crystal	symmetry	system	method	remark	effective mass of electrons [m0]
hexagonal ordered GaSe$_{0.75}$S$_{0.25}$	P6$_{3}$mc	pressure: 4.5 GPa	r2SCAN+D3(BJ)	-	0.36
trigonal CsLiZrF$_{6}$	P312	(0001)-plane biaxial strain: +3%	HSE	doubtful	1.53